bare Ru(0001), surface Ru atom (bonded to 2 H and 9 Ru; level with the adsorbate-free surface's top heavy atom) beside reacted SiH3(NEt2) (split into C4H10NSi (on Ru) and 3 × H (on Ru)), coverage 0.99 per nm² by PBEsol ΔSCF on r2SCAN+rVV10 geometries (remark: its lab check passed, but had no case like this; other products may be lower) => binding energy E$_{b}$ of the ruthenium 3d5/2 level with respect to the Fermi energy after calibration to one experimental line 279.72 eV, Ru 3d5/2 binding energy shift relative to the substrate peak -0.28 eV